crystal; symmetry; case; theory; result
Nb3Rh7; Cmmm; spin-orbit: if heavy; DFT (r2SCAN); "lowest principal resistivity ρ_min at 300 K (phonon scattering only) 13.27 μΩ cm; ratio of the largest to the smallest principal resistivity 3.09; r2SCAN Ziman electron-phonon resistivity at 77 K, SOC-corrected where applicable 2.64 μΩ cm; phonon-limited TCR at 300 K (r2SCAN, including any SOC correction) 0.368 % per K; r2SCAN Drude scattering time τ of electrons at 300 K, including any SOC correction 14.7 fs; r²SCAN intraband plasma frequency with spin-orbit coupling correction, if any 4.15 eV"
ScMg8; #139; -; DFT (r2SCAN); lowest principal resistivity ρ_min at 300 K (phonon scattering only) 9.16 μΩ cm